* ZnHfO3 [R3c]: SevenNet-0 (machine-learned potential) elastic stiffness c44 70.19 GPa, polycrystalline Poisson's ratio ν (Hill average) 0.326, aggregate compressional wave velocity VP 5.821 km/s, shear sound speed (polycrystalline) 2.959 km/s, Debye temperature from elastic wave velocities 433.3 K
* iron cobalt tin germanide Fe8Co4SnGe3 [P-43m, cubic]: DFT (r2SCAN) elastic stiffness c44 129.9 GPa, maximum site-projected spin moment 2.897 Bohr magnetons, polycrystalline Poisson's ratio ν (Hill average) 0.304, aggregate compressional wave velocity VP 5.489 km/s, shear sound speed (polycrystalline) 2.911 km/s, Debye temperature from elastic wave velocities 423.4 K
* magnesium cobalt zinc oxide MgCoZn4O6 [P3, trigonal]: SevenNet-l3i5 (machine-learned potential) elastic stiffness c44 32.16 GPa, polycrystalline Poisson's ratio ν (Hill average) 0.367, aggregate compressional wave velocity VP 5.777 km/s, shear sound speed (polycrystalline) 2.650 km/s, Debye temperature from elastic wave velocities 384.3 K
* CdSb2S4 [R-3m, rhombohedral]: PET-MAD-S 1.6+D3(BJ) (machine-learned potential) elastic stiffness c44 21.30 GPa, polycrystalline Poisson's ratio ν (Hill average) 0.299
* L12 HfIr3, under 2 GPa: BEEF-vdW elastic stiffness c44 209.3 GPa, polycrystalline Poisson's ratio ν (Hill average) 0.263, aggregate compressional wave velocity VP 4.923 km/s, shear sound speed (polycrystalline) 2.793 km/s, Debye temperature from elastic wave velocities 370.3 K
* ZrNbGaC [P-6m2]: PET-OMat-S (machine-learned potential) elastic stiffness c44 94.48 GPa, polycrystalline Poisson's ratio ν (Hill average) 0.245, aggregate compressional wave velocity VP 6.047 km/s, shear sound speed (polycrystalline) 3.516 km/s, Debye temperature from elastic wave velocities 462.4 K
* Ti-Au-Cd compound Ti2Au4Cd3 [P-3m1, trigonal]: PET-MAD-S 1.6 (machine-learned potential) elastic stiffness c44 23.88 GPa, polycrystalline Poisson's ratio ν (Hill average) 0.402, aggregate compressional wave velocity VP 3.337 km/s, shear sound speed (polycrystalline) 1.350 km/s, Debye temperature from elastic wave velocities 173.1 K
* Cs2LiRhF6 [P-3m1]: SevenNet-l3i5 (machine-learned potential) elastic stiffness c44 0.75 GPa, polycrystalline Poisson's ratio ν (Hill average) 0.383, aggregate compressional wave velocity VP 2.476 km/s, shear sound speed (polycrystalline) 1.077 km/s, Debye temperature from elastic wave velocities 137.2 K